DFT results

[PW91] beta-tin Ge (I4_1/amd, tetragonal) (remark: doubtful: it includes the strain energy of another functional's geometry): E − E_lonsdaleite = 223.0 meV per atom